DFT results

We ran DFT (r2SCAN) on H at the coincidence interface of Ir(111) with bcc Ta(110) (Γ = 1/0.77 atoms/nm², 6:5 interface supercell, twisted by 19.5°, Ta lattice strained 0.8% and -1.3%) (remark: not checked against measurements; an idealized interface, with no sites tried inside the Ta; the conductor would break within itself first) and found that its free-surface segregation energy from an interstitial site in bulk Ir (negative if bound) (solute on the Ta fracture surface) is -2.17 eV.
We ran r2SCAN on r2SCAN+rVV10 geometries on a free-standing (100) slab of nonpolar orthorhombic (Pbcn) ZrO2 with 6 cation layers (indexing cell 5.0 × 5.6 × 5.2 Å, biaxial strain: +1.5%, adsorbates: none) (remark: not checked against measurements; the Pbcn crystal isn't quite a minimum) and found that its surface formation energy (mean of both faces, relative to the equally strained crystal) is 1.91 J/m^2, its energy relative to the unstrained bulk monoclinic (P21/c) phase is 717.9 meV per cation and its magnitude of the vacuum-level offset between the two faces is 0.00 eV.
We ran DFT (r2SCAN) on N_i in ordered Hf0.5Zr0.5O2 (No. 7) (polar orthorhombic phase, Hf and Zr in alternate (001) planes, charge +3, C1 symmetry, local vibrational mode: the 2nd highest of 2) (remark: may lie within the host's longitudinal optical band) and found that its mode kinetic energy fraction on the defect N is 0.60, its normalized kinetic energy distribution (KED) weight in the mode for a neighboring O atom 1.43 Å away from the defect's N is 0.10, its fractional contribution to the mode's kinetic energy from the larger contributor of 2 oxygen atoms 1.42 Å from the defect's nitrogen is 0.09 and its fraction of the mode's kinetic energy on an O atom 1.42 Å from the defect's N (smaller fraction of 2 such atoms) is 0.08.
When the aqueous cleavage of the Si-O bond of Si(NH2)(OH)2-OSiH3 (a cluster model of silicon oxynitride) by HF (3 further explicit waters, etchant at 1 mol/L, associative path) is calculated with DLPNO-CCSD(T)/CBS//B3LYP-D4 plus ωB97M-V/SMD solvation (remark: this method missed its lab check; probably overstates the barrier, as another protonated group would leave first), the Gibbs free energy of activation ΔG‡ at 25 °C for the greatest climb from the reactants or any previously reached minimum is 89.5 kJ/mol and the log10 of the per-bond transition state theory rate in s⁻¹ at 25 °C in 1 M etchant is -2.9.
We ran LAK on r2SCAN geometries on an O atom (bonded to 1 In and 3 Zn at 1.98 to 2.15 Å) in amorphous InGaZnO4 with a low mass density of 4.75 g cm⁻³ (defect-free, melt-quenched sample 7) (remark: such values missed their lab check; a learned potential made the glass; the sign means little, as η is near 1) and found that its ¹⁷O C_Q is -2.73 MHz.
We ran hybrid DFT (HSE06) on Re_Mg in periclase (magnesium oxide) and found that its nearest-neighbour Re–O distance, charge state +1 is 2.06 Å, its Re displacement from the ideal lattice site, charge state +1 is 0.00 Å, its nearest-neighbour Re–O distance, charge state 0 is 2.16 Å, its Re displacement from the ideal lattice site, charge state 0 is 0.00 Å, its nearest-neighbour Re–O distance, charge state -1 is 2.24 Å and its Re displacement from the ideal lattice site, charge state -1 is 0.00 Å.
We ran r2SCAN+rVV10 with HSE06 band edges on H_i in monoclinic arsenic telluride (remark: a lower state may be missing; this method missed its lab check on levels) and found that its ZPL of the conduction-band-to-defect transition (initial charge state 0) is 0.51 eV.
When single Fe atom on freestanding pristine monolayer ZrS2 in the 1T phase is calculated with r2SCAN+rVV10 (remark: this method missed its lab check), the maximum binding energy over all sites, relative to the free atom (positive = bound) is 3.97 eV, the relative energy of the permeation transition state (reference: isolated atom) is -1.16 eV, the energy at the most stable site relative to bulk Fe is 0.91 eV and the formation energy of the pass-through transition state, referenced to bulk Fe is 3.73 eV.
When a surface Si atom (bonded to 4 O, and to O of the adsorbate; 1.5 Å below the adsorbate-free surface's top heavy atom) beside intact adsorbed iPrOH on dried amorphous SiO2, with strained, exposed Si and 1.4 free OH per nm² (coverage 0.69 per nm²) is calculated with HSE06 ΔSCF on r2SCAN+rVV10 geometries (remark: its lab check passed, but had no case like this; one small patch, and a learned potential made the glass; the surface is metastable, as it has a lower form; at best metastable, as a reacted form is lower), the Si 2p3/2 XPS binding energy referred to the vacuum level of the surface before adsorption and calibrated to a single measured peak is 109.65 eV and the Si 2p3/2 core-level shift with respect to the substrate line is 0.80 eV.
When an extra Al atom in amorphous SiOₓ with x = 1.75 (charge state +3, averaged over the lowest-energy site in each cell) is calculated with DFT (r2SCAN) (remark: the glass is a bond-switching model), the total spin magnetic moment is 0 μ_B.
We ran r2SCAN with HSE06 band edges on interstitial Cr in ScAl7N8 (Cm) (an ordered alloy) (remark: a lower state may be missing; a charge may not be stable; the carriers may be the host's own) and found that its highest stable charge state is 4 e.
We ran DFT (r2SCAN) on an O atom (bonded to 2 Ga and 1 Zn; to 1 In, 2 Ga and 1 Zn without the defect; 2.98 Å from the defect) at interstitial H (charge -1; as a hydroxyl; nearest metals Ga at 2.3 Å, Zn at 2.4 Å, Zn at 2.5 Å, Zn at 2.6 Å and Zn at 2.6 Å) in amorphous In-Ga-Zn oxide (In:Ga:Zn = 1:3:6) (remark: not checked against measurements; a learned potential made the glass; metals trap two of the electrons, and in HSE06 such forms are almost never as stable as charge +1; includes a lasting rearrangement of the glass; without the cell's charged background, about 0.2 eV higher per unit of positive charge; with the core hole its sign may differ) and found that its initial-state chemical shift of the O 1s binding energy from its mean in the defect-free film is 0.46 eV and its initial-state contribution to the O 1s binding energy shift, referenced to the same atom with no defect present is -0.17 eV.
When cubic rocksalt (B1) Al0.67Sc0.33N with 16.7% boron substitution on the cation sublattice (0 GPa, Al24Sc16B8N48 quasirandom supercell, single configuration) is calculated with r2SCAN+rVV10 (remark: not checked against measurements), the lattice constant a is 4.249 Å.
When a C atom (bonded to 3 H and Al; one of 2 alike) of intact adsorbed AlMe2Cl on NH2/NH-terminated β-Si3N4(0001) with 6.0 NH2 nm⁻² and 6.0 NH nm⁻² (adsorbate coverage of 0.67 per nm²) is calculated with r2SCAN ΔSCF on r2SCAN+rVV10 geometries (remark: its lab check passed, but had no case like this), the C 1s XPS binding energy referred to the vacuum level of the surface before adsorption and calibrated to a single measured peak is 287.18 eV.
When phenol adsorbed on Si(100)-(2×1), with one Cl on each dimer atom (coverage 0.85 per nm², intact) is calculated with HSE06-D3//r2SCAN+rVV10 (remark: not checked against measurements), the Ead (negative values indicate attraction to the surface) is -0.37 eV.
When a bilayer of α-In2Se3-type In2S3 (fourfold side down) sliding from AbBcA BcCaB to AbBcA CaAbC stacking (atomic planes listed from the bottom, A/B/C for anions and a/b/c for cations) is calculated with rev-vdW-DF2 (remark: not checked against measurements; rough, as the gap is nearly or fully closed; a layer's own planes slip at some shifts, so it may keep its form only by symmetry; sensitive to the choice of valence shells), the interlayer binding energy (in AbBcA BcCaB stacking) is 16.59 meV/Å² and the peak interlayer shear stress (out of AbBcA BcCaB stacking) is 398 MPa.
When a nearest-neighbor Al_Ga–N_i pair in hexagonal gallium nitride (charge 0, spin 1/2, about C1 symmetry, nucleus: Al with 5 N at 1.85 to 2.15 Å, part of the defect, 1.85 Å from the atom with the most spin) is calculated with DD-PBE0 on HSE06 geometries (remark: the isotropic part lacks core polarization), the ²⁷Al isotropic hyperfine coupling constant is -8.48 MHz and the axial hyperfine coupling constant b of ²⁷Al with A∥ = a + 2b is 2.25 MHz.
We ran PBE0-D3(BJ)/SMD//B3LYP-D4 with no outer waters on the aqueous conversion of [VCl(H2O)5]²⁺ (octahedral, triplet) to [VCl(H2O)6]²⁺ (capped trigonal prismatic, triplet) (water in the balanced reaction taken as liquid) (remark: not checked against measurements) and found that its Gibbs energy change under standard-state conditions at 25 °C is 44.5 kJ/mol.
When cubic zinc-blende Ga0.75Sc0.25N with 4.17% of the cations substituted by B (0 GPa, Ga34Sc12B2N48 quasirandom supercell, single configuration) is calculated with r2SCAN+rVV10, the average Bader charge of Ga is 1.62 e, the average Bader charge of Sc is 1.88 e, the average Bader charge of B is 2.19 e and the average Bader charge of N is -1.71 e.
We ran optB88-vdW//rev-vdW-DF2 on the reaction Ru(chd)(CO)3* → Ru(chd)(CO)2* + CO* on Ru(0001) precovered with 7.5 O per nm² (1.59 nm² cell, chd: 1,3-cyclohexadiene) (remark: the same calculation in rev-vdW-DF2 missed its lab check on clean surfaces' barriers) and found that its activation energy from the adsorbed reactant is 0.41 eV, its ETS − E(gas-phase reactant) is -2.01 eV and its change in apparent activation energy relative to the clean surface, both measured from the gas phase is 1.33 eV.
We ran r2SCAN+rVV10 on the reaction Si-C + H2O → Si-OH + H-C of one molecule with one Si-C bond in hydrogenated amorphous silicon carbonitride (SiCN:H) with 39% H (modelled as Si36N22C28H54) (lowest found in a search over such bonds) (remark: this method missed its lab check on reaction energies; the glass is a bond-switching model) and found that its E(product) − E(empty glass) − E(free molecule) is -2.16 eV.
When an intermediate in the gas-phase oxidative addition of H2 to RhCl3 to give RhH2Cl3 (singlet, both breaking and forming bonds present) is calculated with ωB97X-D3(BJ), the breaking H–H bond length is 0.80 Å, the Mayer bond order of the hydrogen–hydrogen bond that breaks during the reaction is 0.70 and the r(Rh–H) for the bond made in the reaction is 1.82 Å.
We ran binary-encounter-Bethe (BEB) theory on Hartree-Fock orbitals with an ωB97M-V threshold on gaseous Mo(NtBu)Br (name: bromo(tert-butylimido)molybdenum) (remark: not checked against measurements; Hartree-Fock's electronic state may differ from DFT's) and found that its σ_ion (total, electron impact, 8 eV) is 0.0321 Å², its σ_ion (total, electron impact, 10 eV) is 0.319 Å², its σ_ion (total, electron impact, 12 eV) is 1.20 Å², its σ_ion (total, electron impact, 15 eV) is 3.52 Å², its σ_ion (total, electron impact, 20 eV) is 8.14 Å² and its σ_ion (total, electron impact, 30 eV) is 14.5 Å².
When strontium digermanide (SrGe2) (No. 164) (r2SCAN lattice parameters and atomic positions) is calculated with LAK, the average carrier speed at the Fermi level is 5.62 ×10⁵ m/s.